DFT results

When Ti₄CrMoCo₂ in P4/mmm (1/1 superlattice) is calculated with DFT-r2SCAN, the net magnetization is 0.32 Bohr magnetons per atom.
When SrLaNO in R3m is calculated with MACE-MPA-0+D3(BJ) (machine-learned potential), the Voigt–Reuss–Hill shear modulus is 59.03 GPa, the Young's modulus E in the Hill approximation is 147.4 GPa, the second-order elastic constant C11 is 186.7 GPa, the second-order elastic constant C12 is 58.16 GPa, the second-order elastic constant C13 is 53.60 GPa and the second-order elastic constant C33 is 177.0 GPa.
When a sheet of SnHgSe2 (two layers, parallel, Se over Se) is calculated with EV93 (remark: doubtful), the CBM depth below vacuum is 3.63 eV.
When a two-dimensional crystal of CdBr₂ (bilayer, 180° twist, Br on top of Cd) is calculated with PBEsol+D3, the ionization energy is 7.32 eV.
We ran DFT-r2SCAN on Ti4Fe2IrRh in P4/mmm (1 + 1 superlattice) and found that its electronic DOS in a window of about ±0.4 eV centered on the Fermi energy is 0.573 states/eV per atom, its spin polarization P close to the Fermi level is 38.19 % and its maximum site-projected spin moment is 1.742 μB.
We ran PET-OMAD-S (machine-learned potential) on Mg₄Ru₂CuAg in P4/mmm (1/1 superlattice) and found that its second-order elastic constant C44 is 78.06 GPa, its Poisson's ratio (Voigt–Reuss–Hill average) is 0.281, its polycrystalline longitudinal sound velocity is 5.207 km s⁻¹, its transverse elastic wave velocity in the polycrystal is 2.874 km s⁻¹ and its θD from the mean sound velocity is 384.5 K.
We ran OFR2 on BaPtGaSnGe in Aem2 (1 + 1 superlattice) and found that its electronic DOS in a window of about ±0.4 eV centered on the Fermi energy is 0.364 states/eV per atom.
When CaScCuSe3 in P21/m is calculated with PET-OMat-S (machine-learned potential), the formation energy is -1.42 eV per atom.
When Cu₄SnGeS₂Te₄ in Pmm2 (1/1 superlattice) is calculated with DFT-r2SCAN, the Sn–neighbour distance averaged over the 4 closest atoms is 2.676 Å.
We ran optB88-vdW on Rb₂K₂ZnCdPbSn in Cm (1/1 superlattice) (remark: doubtful: it includes the strain energy of another functional's geometry) and found that its formation energy is -0.26 eV per atom.
When V3Mo3Sn2 in R32 (1 + 1 superlattice) is calculated with DFT-PBEsol, the electronic DOS in a window of about ±0.4 eV centered on the Fermi energy is 0.570 states/eV per atom, the Voigt–Reuss–Hill shear modulus is 98.74 GPa, the Young's modulus E in the Hill approximation is 255.9 GPa, the highest phonon frequency at q = 0 for the cell used in the calculation is 266.1 cm^-1, the Poisson's ratio (Voigt–Reuss–Hill average) is 0.296 and the polycrystalline longitudinal sound velocity is 6.106 km s⁻¹.
We ran DFT-PBEsol on Zr₄CoRh in P4/mmm (1/1 superlattice) and found that its volume is 18.2 Å^3/atom.
When ScInAl₂Sb₄ in P3m1 (2/2 superlattice) is calculated with MS0 (remark: doubtful: it includes the strain energy of another functional's geometry), the formation energy is -0.17 eV per atom.
We ran DFT-PBEsol on SrNi₃ in R3̄m and found that its theoretical density is 6.218 g/cc, its ⟨dNN⟩ is 2.454 Å, its unit-cell edge length a is 4.017 Å, its cell length c is 15.12 Å and its Sr–neighbour distance averaged over the 2 closest atoms is 2.805 Å.
We ran r²SCAN+rVV10 on V₃Cr₃Sn₂ in R32 (1/1 superlattice) and found that its volume is 14.0 Å^3/atom.
When MoCo₃Ni₄ in I4/mmm is calculated with DFT-PBEsol, the net magnetization is 0.58 Bohr magnetons per atom.